Calculated properties

At the rev-vdW-DF2 level, the reaction (CH3)2NNH2* → CH3N(CH2)NH2* + H* on Mo(110) precovered with 1.1 PhMe per nm² (1.75 nm² cell) (remark: this method missed its lab check on clean surfaces' barriers; any barrier to entering the layer is left out) shows an ETS relative to the gas-phase reactant of -1.09 eV. At the RPBE//rev-vdW-DF2 level, the reaction CH3OH* → CH2OH* + H* on Ru(0001) precovered with 2.9 CH2CHCH2 per nm² (1.02 nm² cell) (remark: any barrier to entering the layer is left out) shows an ETS relative to the gas-phase reactant of 1.36 eV.